crystal; symmetry; case; functional; remark; result
α-cristobalite SiO2(101) with 4.9 single silanols per nm²; -; "reaction O-SiCl3* + N2H4 → O-SiCl2(NHNH2)* + HCl (co-reactant's ligand exchange; following O-H* + SiCl4 → O-SiCl3* + HCl; the grafted Si is bonded to one O of the surface), 1.63 nm² cell"; transition-state theory on HSE06-D3(BJ)//r2SCAN+rVV10; "r2SCAN+rVV10 missed its lab check on barriers; a lower path may exist; the products lie above the transition state"; "base-10 logarithm of the forward reaction rate (s⁻¹ per vacant site) for the gaseous reactant at 1 Torr and 200 °C 4.4; base-10 logarithm of the forward reaction rate (s⁻¹ per vacant site) for the gaseous reactant at 1 Torr and 300 °C 3.7; base-10 logarithm of the forward reaction rate (s⁻¹ per vacant site) for the gaseous reactant at 1 Torr and 400 °C 3.3; log10 of the first-order rate constant in s⁻¹ for barrier crossing from the adsorbed state at 100 °C 4.7; log10 of the first-order rate constant in s⁻¹ for barrier crossing from the adsorbed state at 200 °C 6.2; log10 of the first-order rate constant in s⁻¹ for barrier crossing from the adsorbed state at 300 °C 7.2"
monoclinic hafnium oxide; P2_1/c, #14; nearest-neighbor Sn_{Hf}–H_{i} pair, spin-polarized, total moment 1 μB at charge state -2 and 0 μB at charge state -3; DD-r2SCAN; "one charge is never the lowest (negative U); the pair isn't bound at some charges; the host also self-traps holes; such values missed their lab check"; "E_em^vert (h⁺ capture, initial q = -3) 3.61 eV; vertical excitation energy from the VBM to the defect level, initial charge state -2 6.15 eV"